First-principles data

## Cl1 Mo1 O4 Yb1 (P-1, no. 2), T/K = 600
r2SCAN results
cutoff frequency for 50% of the phonon heat transport: 41 1/cm
cutoff frequency for 90% of the phonon heat transport: 208 1/cm

## Zn8TeSe7 (F-43m), holes
PBEsol on HSE06 bands+SOC results
μ_drift (300 K): 86 cm²/Vs
weighted carrier mobility at 300 K: 76 cm²/Vs
carrier diffusion coefficient at 300 K: 2.2 cm²/s
momentum scattering time (300 K): 30 fs
percent of resistivity from LA and TA phonons (rounded to the nearest 5%): 5
conductivity effective mass at 300 K: 0.61 m_0

## 10H-ZnS, T/K = 300
r2SCAN results
cutoff frequency for 50% of the phonon heat transport: 54 1/cm
cutoff frequency for 90% of the phonon heat transport: 105 1/cm

## Ge3 Pu1 (Pm-3m, no. 221)
PBEsol results
electronic mean free path λ at T = 300 K weighted by contribution to the current: 3.4 nm
absolute spin polarisation of the current: 0.0 %

## Cu1 Ga1 Hg2 Se4 (I-42m, no. 121)
r2SCAN+rVV10 results
formation energy: -0.38 eV/atom

## Ir3 Y5 (P63/mcm, no. 193)
r2SCAN results
bulk modulus (K): 89 GPa

## luzonite Ga3AlAs4 (P-43m)
r2SCAN results
mean static relative permittivity εs: 12.6
average polar optical phonon (POP) energy: 38 meV
mean phonon energy: 25 meV

## Ca2 Ga2 H2 O8 Si1 (I-42m, no. 121), hole transport
r2SCAN+SOC results
remark: The holes are so heavy that they may hop rather than move in bands, which the calculation assumes
Seebeck coefficient (1e+18 cm⁻³ doping, 600 K): 823 μV K⁻¹
Seebeck coefficient (1e+19 cm⁻³ doping, 600 K): 625 μV K⁻¹
Seebeck coefficient (1e+20 cm⁻³ doping, 600 K): 426 μV K⁻¹
Seebeck coefficient (1e+21 cm⁻³ doping, 600 K): 225 μV K⁻¹